Task: estimate the rev-vdW-DF2 result for Mo(PF₃)₅* on tetragonal MoSi₂(110) (Mo/Si termination).
Answer: shortest bond from adsorbate Mo to surface Si 3.05 Å, shortest bond from adsorbate F to surface Mo 2.35 Å, longest Mo-P bond length within the adsorbate 2.40 Å and longest F-P bond length within the adsorbate 1.66 Å